Computed values

We ran OFR2 on P2Se [P-3m1] (remark: doubtful: it includes the strain energy of another functional's geometry) and found that its formation energy from the elements is 0.07 eV per atom.

When Ag2UO4 [I4/mmm] is calculated with SevenNet-0 (machine-learned potential), the bulk modulus B is 96 GPa.

We ran HSE06 on ZrHfGa4 [P6/mmm] and found that its average DOS within approximately ±0.2 eV of the Fermi level is 0.134 states/eV per atom.

We ran r²SCAN on V2AlO6 [C2/m] and found that its magnetic moment is 0.11 μ_B/atom.

We ran rVV10 on C28H16N2 [C2/c] (at a pressure of 1.5 GPa) and found that its longest N–neighbour distance in the first coordination sphere is 1.348 angstrom.

When Ba2AgGa2O6 [C2/m] is calculated with r²SCAN, the V/N is 17.8 Å^3/atom.

When Ca2Li2STeF2 [P4mm] is calculated with LDA, the C33 is 84.53 GPa, the C44 is 35.51 GPa, the Poisson's ratio νH in the Hill approximation is 0.249, the polycrystalline longitudinal sound velocity is 5.363 km/s, the polycrystalline transverse sound velocity is 3.101 km/s and the Debye temperature from elastic constants is 401.5 K.

When BeMg2Zn2SeTe4 [Cm] is calculated with r²SCAN, the me* is 0.22 m₀.

We ran r²SCAN on high tridymite (silica) (sheared by +2.4% between the [1-100] and [0001] axes) and found that its total energy per atom referenced to zero strain is 1.489 meV atom⁻¹ and its shear stress σs is 1.182 GPa.

When GaAlBi2 [Pmm2] ((001)-plane biaxial strain: +1.5%) is calculated with PBEsol, the V/N is 32.3 Å^3/atom.

We ran HSE06 on Mg3Pt2In2 [R-3m] and found that its calculated Eg is 0.00 eV.

We ran r²SCAN+D3(BJ) on Al6Se5S [P3m1] (at a pressure of 2 GPa) and found that its hole conductivity effective mass (directional harmonic mean) is 0.437 m₀.